Calculated properties

r²SCAN+rVV10 run on Al(111) (Fm-3m) on top of BaMg2Bi2(0001) (P-3m1) (remark: this method failed a lab check: work of separation) finished: work of separation per unit area = 0.851 J/m^2
r²SCAN+rVV10 run on Pt(111) (Fm-3m) on top of SiTe2(0001) (P-3m1) finished: work of separation per unit area = 1.99 J/m^2, d_min (film–substrate) = 2.52 Å, contact potential difference = 0.811 eV